Simulation summary

According to SevenNet-0 (machine-learned potential), scandium orthoaluminate (ScAlO3) (space group R3c, #161) has an E_form of -3.28 eV/atom.

At the HSE06@PBE level, Sn3SiO8 (space group P2, #3) shows a computed smallest valence-to-conduction band gap at the same k-point of 3.486 eV.

According to PBE, NiSi3P4 (space group I-42m, #121) (P = 4 GPa) has a computed smallest valence-to-conduction band gap at the same k-point of 0.531 eV.

According to MACE-MPA-0 (machine-learned potential), Ge2SSe (space group R3m, #160) has a K0 of 39 GPa.

According to PBE, Pt7CoGeSn3 (space group Pm, #6) has a largest atomic spin magnetic moment of 0.570 μ_B.

At the PBE level, L10 NiPt (spins antiparallel between neighbouring (001) planes) (remark: doubtful: it includes the strain energy of another functional's geometry) shows an energy with respect to the ferromagnetically initialized state of 52.18 meV per Ni atom.

At the GFN1-xTB (tight binding) level, Ga3AlN4 (space group P3m1, #156) shows a Hill shear modulus of 51.68 GPa, a modulus of elasticity (Hill average) of 131.8 GPa, an elastic tensor component C11 of 174.1 GPa, an elastic tensor component C12 of 65.46 GPa, an elastic tensor component C13 of 51.07 GPa and an elastic tensor component C33 of 197.2 GPa.

At the Stillinger-Weber (force field) level, tiemannite (mercury(II) selenide) (under biaxial strain of -1.2% in the (111) plane) shows a strain energy per atom of 2.212 meV atom⁻¹ and a mean biaxial stress (tension positive) of -1.060 GPa.